{"formula": "rhombohedral Pb7S4Se3", "sg": "R-3m, #166", "case": "R-3m site ordering, fraction of unlike pairs = 14%", "xc": "PET-OMat-S (machine-learned potential)", "relative energy vs. the R-3m ordering with 29% heteroatomic pairs [meV atom⁻¹]": -0.386}
{"formula": "rhombohedral Sc4Al3N7", "sg": "R-3m, #166", "case": "R-3m site ordering, fraction of unlike pairs = 43%", "xc": "r²SCAN", "relative energy vs. the R-3m ordering with 29% heteroatomic pairs [meV atom⁻¹]": -3.488}